Computed values

transition-state theory on optB88-vdW//r2SCAN+rVV10 predicts that tetrakis(dimethylamido)hafnium adsorbed on a full inhibitor layer of butylamine (bound by BuNH2 → C4H10N* + ½ H2; 6.1 per nm²) on Cu (111), bare (simulation cell cross-section 1.48 nm²) (remark: not checked against measurements; with estimated vibrations) has a log10 k_des (k_des in s⁻¹) for desorption of the intact molecule at 150 °C of 12.6.
transition-state theory on optB88-vdW//r2SCAN+rVV10 gives MoO2Br2 adsorbed on a full inhibitor layer of (dimethylamino)trimethylsilane (bound by SiMe3(NMe2) + H* → SiC3H9* + C2H7N; 2.8 per nm²), less one molecule per cell, on OH-terminated amorphous SiO2 (4.1 OH nm⁻²) (simulation cell cross-section 1.45 nm²) (remark: not checked against measurements; one patch of a glass that a learned potential made; the slab has a lower form; with estimated vibrations) a log10 k_des (k_des in s⁻¹) for desorption of the intact molecule at 250 °C of 11.7 and a log10 k_des (k_des in s⁻¹) for desorption of the intact molecule at 400 °C of 12.9.
transition-state theory on rev-vdW-DF2//r2SCAN+rVV10 gives MoF6 adsorbed on a full inhibitor layer of acetic acid (bound by AcOH + NH2* → C2H3O2* + NH3; 4.3 per nm²), less one molecule per cell, on a-Si3N4 with 4.3 NH2/nm² and 4.3 NH/nm² (simulation cell cross-section 1.16 nm²) (remark: not checked against measurements; one patch of a glass that a learned potential made; the slab has a lower form; with estimated vibrations) a log10 k_des (k_des in s⁻¹) for desorption of the intact molecule at 250 °C of 12.3.
transition-state theory on HSE06-D3(BJ)//r2SCAN+rVV10 predicts that tricarbonyl(trimethylenemethane)ruthenium adsorbed on a full inhibitor layer of ethanol (bound by EtOH + OH* → C2H5O* + H2O; 5.4 per nm²) on OH-terminated amorphous Al2O3 (7.2 OH nm⁻²) (simulation cell cross-section 1.11 nm²) (remark: not checked against measurements; one patch of a glass that a learned potential made; the slab has a lower form; with estimated vibrations) has a log10 k_des (k_des in s⁻¹) for desorption of the intact molecule at 150 °C of 12.4.
transition-state theory on rev-vdW-DF2//r2SCAN+rVV10 gives H2 adsorbed on TiN(111), with a full layer of F in the places of the next N (0.93 nm² cell) (remark: not checked against measurements) a log10 k_des (k_des in s⁻¹) for desorption of the intact molecule at 150 °C of 11.9, a log10 k_des (k_des in s⁻¹) for desorption of the intact molecule at 250 °C of 11.8, a log10 k_des (k_des in s⁻¹) for desorption of the intact molecule at 350 °C of 11.7 and a log10 k_des (k_des in s⁻¹) for desorption of the intact molecule at 450 °C of 11.6.
transition-state theory on r2SCAN+rVV10 gives bis(cyclopentadienyl)dihydridomolybdenum adsorbed on a full inhibitor layer of butanethiol (bound by BuSH → C4H9S* + ½ H2; 5.9 per nm²), less one molecule per cell, on Mo (110), bare (simulation cell cross-section 1.54 nm²) (remark: not checked against measurements; with estimated vibrations) a log10 k_des (k_des in s⁻¹) for desorption of the intact molecule at 150 °C of 12.5.
transition-state theory on rev-vdW-DF2//r2SCAN+rVV10 predicts that H2 adsorbed on a full inhibitor layer of (dimethylamino)trimethylsilane (bound by SiMe3(NMe2) + H* → SiC3H9* + C2H7N; 3.0 per nm²) on hydroxylated monoclinic ZrO2(-111), with 4.5 bridging OH per nm² (1.33 nm² cell) (remark: r2SCAN+rVV10 missed its lab check on layers' densities and losses) has a log10 k_des (k_des in s⁻¹) for desorption of the intact molecule at 150 °C of 11.4, a log10 k_des (k_des in s⁻¹) for desorption of the intact molecule at 250 °C of 11.3, a log10 k_des (k_des in s⁻¹) for desorption of the intact molecule at 350 °C of 11.2 and a log10 k_des (k_des in s⁻¹) for desorption of the intact molecule at 450 °C of 11.1.
transition-state theory on ωB97M-V//r2SCAN+rVV10 predicts that methylsilane adsorbed on H-capped silicon (100)-(2×1) surface, one H on each atom of the dimers (simulation cell cross-section 1.18 nm²) (remark: not checked against measurements) has a log10 k_des (k_des in s⁻¹) for desorption of the intact molecule at 150 °C of 12.4 and a log10 k_des (k_des in s⁻¹) for desorption of the intact molecule at 250 °C of 12.9.
transition-state theory on rev-vdW-DF2//r2SCAN+rVV10 gives (cyclopentadienyl)tris(dimethylamido)hafnium adsorbed on a full inhibitor layer of isopropanol (bound by iPrOH + OH* → C3H7O* + H2O; 5.0 per nm²) on OH-terminated amorphous HfO2 (6.7 OH nm⁻²) (simulation cell cross-section 1.19 nm²) (remark: not checked against measurements; one patch of a glass that a learned potential made; with estimated vibrations) a log10 k_des (k_des in s⁻¹) for desorption of the intact molecule at 150 °C of 12.2.
transition-state theory on optB88-vdW//r2SCAN+rVV10 predicts that (cyclopentadienyl)tris(dimethylamido)hafnium adsorbed on a full inhibitor layer of butylphosphonic acid (bound by BuPO3H2 → PC4H10O3* + ½ H2; 5.7 per nm²), less one molecule per cell, on Ru (0001), bare (simulation cell cross-section 1.57 nm²) (remark: not checked against measurements; the reference layer relaxed to a lower form; with estimated vibrations) has a log10 k_des (k_des in s⁻¹) for desorption of the intact molecule at 150 °C of 10.2, a log10 k_des (k_des in s⁻¹) for desorption of the intact molecule at 250 °C of 11.9 and a log10 k_des (k_des in s⁻¹) for desorption of the intact molecule at 350 °C of 13.1.
transition-state theory on optB88-vdW//r2SCAN+rVV10 predicts that H2 adsorbed on MoF6-reacted AlN(0001) (N-H* → N-MoF5*, HF byproduct) with an initial termination of NH2 on 3/4 and NH3 on 1/4 of the top Al sites (simulation cell cross-section 1.00 nm²) (remark: not checked against measurements; the polar slab has an unscreened field; the precursor's own reaction is doubtful; the reference surface relaxed to a lower form) has a log10 k_des (k_des in s⁻¹) for desorption of the intact molecule at 150 °C of 12.8, a log10 k_des (k_des in s⁻¹) for desorption of the intact molecule at 250 °C of 12.9, a log10 k_des (k_des in s⁻¹) for desorption of the intact molecule at 350 °C of 12.9 and a log10 k_des (k_des in s⁻¹) for desorption of the intact molecule at 450 °C of 12.9.
transition-state theory on optB88-vdW//r2SCAN+rVV10 gives tetrakis(tert-butoxo)hafnium adsorbed on a full inhibitor layer of 3-hexyne (bound by hexyne → C6H9* + ½ H2; 3.4 per nm²) on W (110), bare (simulation cell cross-section 1.48 nm²) (remark: not checked against measurements; with estimated vibrations) a log10 k_des (k_des in s⁻¹) for desorption of the intact molecule at 150 °C of 8.7, a log10 k_des (k_des in s⁻¹) for desorption of the intact molecule at 250 °C of 11.0 and a log10 k_des (k_des in s⁻¹) for desorption of the intact molecule at 350 °C of 12.6.
transition-state theory on optB88-vdW//r2SCAN+rVV10 gives H2 adsorbed on a full inhibitor layer of acetylacetone (enol) (bound by Hacac + OH* → C5H7O2* + H2O; 2.8 per nm²) on Cu2O(100) with 5.6 bridging OH per nm² (a model of copper's native oxide) (1.43 nm² cell) (remark: r2SCAN+rVV10 missed its lab check on layers' densities and losses) a log10 k_des (k_des in s⁻¹) for desorption of the intact molecule at 150 °C of 12.4, a log10 k_des (k_des in s⁻¹) for desorption of the intact molecule at 250 °C of 12.4, a log10 k_des (k_des in s⁻¹) for desorption of the intact molecule at 350 °C of 12.3 and a log10 k_des (k_des in s⁻¹) for desorption of the intact molecule at 450 °C of 12.3.
transition-state theory on optB88-vdW//r2SCAN+rVV10 gives tetrakis(dimethylamido)hafnium adsorbed on a full inhibitor layer of butanethiol (bound by BuSH + OH* → C4H9S* + H2O; 5.7 per nm²) on model of the native oxide film on cobalt, wurtzite CoO(0001) with bridging OH at a surface density of 5.7 nm⁻² (simulation cell cross-section 1.40 nm²) (remark: not checked against measurements; this method nearly closes the oxide's gap; with estimated vibrations) a log10 k_des (k_des in s⁻¹) for desorption of the intact molecule at 150 °C of 11.2 and a log10 k_des (k_des in s⁻¹) for desorption of the intact molecule at 250 °C of 12.7.
transition-state theory on rev-vdW-DF2//r2SCAN+rVV10 gives H2 adsorbed on amorphous Ta2O5 with 4.7 OH per nm², carrying the product of O-H* + MoF6 → O-MoF5* + HF (simulation cell cross-section 1.27 nm²) (remark: not checked against measurements; one patch of a glass that a learned potential made; the precursor's own reaction is doubtful; the slab has a lower form) a log10 k_des (k_des in s⁻¹) for desorption of the intact molecule at 150 °C of 12.9, a log10 k_des (k_des in s⁻¹) for desorption of the intact molecule at 250 °C of 12.9, a log10 k_des (k_des in s⁻¹) for desorption of the intact molecule at 350 °C of 12.9 and a log10 k_des (k_des in s⁻¹) for desorption of the intact molecule at 450 °C of 12.8.